First-principles data

single strontium adatom on suspended monolayer ZrS<sub>2</sub> (1T polytype) without defects / HSE06+rVV10 on r2SCAN+rVV10 geometries (remark: the same calculation in r2SCAN+rVV10 missed its lab check) / maximum binding energy over all sites, relative to the free atom (positive = bound) 3.74 eV
I–H bond scission in adsorbed HI on Ru(0001) with an I precoverage of 5.9 × 10^14 cm⁻², slab cell with a surface area of 1.02 nm² / RPBE//rev-vdW-DF2 (remark: any barrier to entering the layer is left out; the saddle is mainly another motion than the bond's breaking) / E<sub>TS</sub> relative to the gas-phase reactant 0.38 eV
m-hafnium oxide, chromium at the hafnium position, spin state with total moment 2 μB for defect charge +2 and 1 μB for defect charge +1 / HSE06 (remark: the same atoms are lower as another defect; such energies were too low in their lab check) / photon energy of vertical emission on electron capture at charge +2, if radiative 4.22 eV
wurtzite GaN (P63mc), Cl on N's site, charge +2, no free-carrier scattering, 1e20 defects/cm³ / HSE06 (partly with r2SCAN force constants) + T-matrix and Boltzmann transport (remark: the same calculation in r2SCAN missed its lab check on dopants that give free carriers; the defect's scattering is probably a little low) / mean phonon relaxation rate due to defect scattering at 1 THz 0.059 ns⁻¹ / mean phonon relaxation rate due to defect scattering at 1.5 THz 0.35 ns⁻¹ / mean phonon relaxation rate due to defect scattering at 2 THz 1.4 ns⁻¹ / mean phonon relaxation rate due to defect scattering at 3 THz 39 ns⁻¹ / mean phonon relaxation rate due to defect scattering at 4 THz 97 ns⁻¹ / mean phonon relaxation rate due to defect scattering at 6 THz 75 ns⁻¹
gas-phase reaction Si(CH3)3(N(CH3)2) + HOSiH2OSiH2OH → Si(CH3)3(OSiH2OSiH2OH) + HN(CH3)2, second reactant: a molecular model of a pair of neighbouring silanols; surface modeled: silica / transition-state theory with Eckart tunneling on r2SCAN-D4//ωB97X-D3(BJ) (remark: not checked against measurements; a proton relay through the neighboring OH wasn't searched, and can be far lower; part of the path wasn't followed, so the barrier may be higher) / log10(k<sub>∞</sub>/cm³ molecule⁻¹ s⁻¹) at 100 °C -20.6 / log10(k<sub>∞</sub>/cm³ molecule⁻¹ s⁻¹) at 200 °C -20.0 / log10(k<sub>∞</sub>/cm³ molecule⁻¹ s⁻¹) at 300 °C -19.6 / log10(k<sub>∞</sub>/cm³ molecule⁻¹ s⁻¹) at 400 °C -19.3
vapor-phase ligand metathesis of SnCl<sub>4</sub> with Zn(C<sub>2</sub>H<sub>5</sub>)<sub>2</sub> giving Sn(C<sub>2</sub>H<sub>5</sub>)Cl<sub>3</sub> and Zn(C<sub>2</sub>H<sub>5</sub>)Cl / transition-state theory with Eckart tunneling on PBE0-D3(BJ)//ωB97X-D3(BJ) (remark: not checked against measurements) / log10(k<sub>∞</sub>/cm³ molecule⁻¹ s⁻¹) at 100 °C -16.6 / log10(k<sub>∞</sub>/cm³ molecule⁻¹ s⁻¹) at 200 °C -16.3 / log10(k<sub>∞</sub>/cm³ molecule⁻¹ s⁻¹) at 300 °C -16.1 / log10(k<sub>∞</sub>/cm³ molecule⁻¹ s⁻¹) at 400 °C -16.0
etch reaction of Si(SiH<sub>3</sub>)F<sub>2</sub>-SiH<sub>3</sub> with NH<sub>4</sub>⁺/F⁻ (silicon cluster model, Si-Si bond breaking, aqueous), 3 more waters included explicitly, 1 mol dm⁻³ etchant with its components already associated, proceeds associatively / ωB97M-V/SMD//B3LYP-D4 (remark: this method missed its lab check) / ΔG of the reactant complex vs. separated reactants (25 °C) 22.5 kJ/mol / Gibbs free energy at 25 °C of adduct intermediate Int1 referenced to the infinitely separated reactants -13.8 kJ/mol / Gibbs energy of the second transition state relative to the separated reactants (Si-O forms and Si-Si breaks, 25 °C) 47.7 kJ/mol / Gibbs free energy of the second intermediate (bond cleaved, new group on the central atom) relative to the separated reactants at 25 °C 41.3 kJ/mol / G(product complex) − G(separated reactants) at 25 °C -133.2 kJ/mol
Cu<sub>2</sub>O(100) surface bearing 5.6 bridging OH groups per nm², representing the native oxide of copper, pyridine adsorbed, 1.43 nm² supercell, gas pressure 10 Pa / transition-state theory on r2SCAN+rVV10 (remark: not checked against measurements) / log10 of the equilibrium fractional coverage of the molecular (non-dissociated) precursor state at 250 °C, ignoring its reactions -5.5